Calculated properties

Formula	Symmetry	System	Method	Remark	Result
Mg-Cu-Ga-Al compound Mg$_3$CuGa$_2$Al$_3$	P-62m, no. 189	-	hybrid DFT (HSE06)	-	N(E) within ~0.2 eV of E$_F$ 0.270 states/eV per atom
CSi$_4$	C2/m, no. 12	-	DFT (r2SCAN)	-	N(E) within ~0.2 eV of E$_F$ 0.059 states/eV per atom; Voigt–Reuss–Hill shear modulus 90.02 GPa; aggregate Young's modulus Y (VRH) 216.6 GPa; Poisson's ratio from the Hill-averaged bulk and shear moduli 0.203; theoretical Vickers hardness (H$_v$, empirical model) 13.59 GPa; longitudinal wave speed c$_L$ in a polycrystal 9.577 km s⁻¹
Pb$_2$AsI	R3m, no. 160	-	DFT-PBEsol	-	N(E) within ~0.2 eV of E$_F$ 0.065 states/eV per atom
ordered LaTe$_{0.5}$S$_{0.5}$	P6$_3$/mmc, no. 194	-	hybrid DFT (HSE06)	-	N(E) within ~0.2 eV of E$_F$ 0.251 states/eV per atom; Voigt–Reuss–Hill shear modulus 37.32 GPa; aggregate Young's modulus Y (VRH) 95.12 GPa; c$_{11}$ 102.9 GPa; c$_{12}$ 46.26 GPa; c$_{13}$ 55.14 GPa
Al$_4$AsS$_3$	I4/mmm, no. 139	+3.6% uniaxial strain along [001]	HSEsol	-	N(E) within ~0.2 eV of E$_F$ 0.278 states/eV per atom; strain energy per atom 7.720 meV atom⁻¹; tension-positive uniaxial stress 3.517 GPa
TiAgGa2	P4/mmm	on the lattice of ZrAgGa2	rSCAN	-	N(E) within ~0.2 eV of E$_F$ 0.467 states/eV per atom; ⟨v$_F$⟩ 4.810 10⁵ m/s
Ir2MnGa	P4/mmm	on the lattice of Ir2ZnGa	LDA (VWN)	-	N(E) within ~0.2 eV of E$_F$ 0.680 states/eV per atom; ⟨v$_F$⟩ 2.788 10⁵ m/s; spin polarization around the Fermi energy 83.87 %; maximum atom-resolved spin moment 3.451 μB
Zn$_3$SeC$_3$	P-6m2, no. 187	-	optB88-vdW	-	N(E) within ~0.2 eV of E$_F$ 0.384 states/eV per atom
Zr2Mo	P-3m1	on the lattice of Ta2Mo	DFT (r2SCAN)	-	N(E) within ~0.2 eV of E$_F$ 1.206 states/eV per atom; Drude ħω_p (rms average over x, y and z) 5.691 eV; in-plane Drude plasma frequency 5.643 eV; Drude plasma energy ħω_p along the c axis 5.785 eV; ρ × λ (directional average) 6.675 10⁻¹⁶ Ω m²; resistivity–mean free path product in the basal plane 6.489 10⁻¹⁶ Ω m²
Sc-Ni-Sn compound Sc$_2$Ni$_2$Sn	Immm, no. 71	-	DFT (r2SCAN)	-	N(E) within ~0.2 eV of E$_F$ 0.612 states/eV per atom
MgNbPt2	P4/mmm	-	DFT-PBEsol	-	N(E) within ~0.2 eV of E$_F$ 0.387 states/eV per atom; ⟨v$_F$⟩ 6.054 10⁵ m/s; Voigt–Reuss–Hill shear modulus 96.70 GPa; aggregate Young's modulus Y (VRH) 245.3 GPa; c$_{11}$ 340.8 GPa; c$_{12}$ 73.10 GPa
Nb-Ru compound NbRu$_3$	Pm-3m, no. 221	on the lattice of NbNi3	MS2	-	N(E) within ~0.2 eV of E$_F$ 0.839 states/eV per atom; ⟨v$_F$⟩ 6.266 10⁵ m/s
Ti-Ir-Rh-In compound Ti$_3$IrRhIn$_3$	P-6, no. 174	-	r²SCAN+SOC	doubtful: the average over energy may be far from the value at the Fermi level itself, and can even change the other way	N(E) within ~0.2 eV of E$_F$ 0.394 states/eV per atom
Nb2Ag	I4/mcm	-	HISS	doubtful: the average over energy may be far from the value at the Fermi level itself, and can even change the other way	N(E) within ~0.2 eV of E$_F$ 0.847 states/eV per atom
LaPdSi	I41md	+2.25% uniaxial strain along [110], other dimensions held	DFT (r2SCAN)	-	N(E) within ~0.2 eV of E$_F$ 0.588 states/eV per atom; strain energy per atom 4.584 meV atom⁻¹; tension-positive uniaxial stress 2.870 GPa
Ti-Pt-In compound TiPt$_2$In	P4/mmm, no. 123	on the lattice of ScPt2In	hybrid DFT (HSE06)	-	N(E) within ~0.2 eV of E$_F$ 0.516 states/eV per atom; ⟨v$_F$⟩ 4.412 10⁵ m/s
AuSb2	Pnnm	-	DFT-PBEsol	-	N(E) within ~0.2 eV of E$_F$ 0.467 states/eV per atom
vanadium digermanide	I4/mmm, no. 139	-	DFT (LDA)	-	N(E) within ~0.2 eV of E$_F$ 0.417 states/eV per atom; ⟨v$_F$⟩ 4.891 10⁵ m/s
zinc nitride ZnN	F-43m, no. 216	-	DFT (LDA)	-	N(E) within ~0.2 eV of E$_F$ 0.717 states/eV per atom; ⟨v$_F$⟩ 4.830 10⁵ m/s
tin platinum telluride SnPtTe$_4$	P2/m, no. 10	-	DFT (r2SCAN)	-	N(E) within ~0.2 eV of E$_F$ 0.415 states/eV per atom
Mo-Pt-Cu compound Mo$_4$Pt$_3$Cu	Cmm2, no. 35	-	rev-vdW-DF2	-	N(E) within ~0.2 eV of E$_F$ 0.656 states/eV per atom
CaGeC	P4/nmm	-	WC	-	N(E) within ~0.2 eV of E$_F$ 0.257 states/eV per atom
NiSi2P3	Imm2	-	DFT (r2SCAN)	-	N(E) within ~0.2 eV of E$_F$ 0.221 states/eV per atom; Drude ħω_p (rms average over x, y and z) 2.621 eV; ρ × λ (directional average) 35.05 10⁻¹⁶ Ω m²
Nb-V-Mo compound NbVMo$_2$	Fm-3m, no. 225	-	DFT-PBEsol	-	N(E) within ~0.2 eV of E$_F$ 0.664 states/eV per atom; ⟨v$_F$⟩ 6.853 10⁵ m/s; Voigt–Reuss–Hill shear modulus 82.92 GPa; aggregate Young's modulus Y (VRH) 222.7 GPa; c$_{11}$ 400.1 GPa; c$_{12}$ 153.7 GPa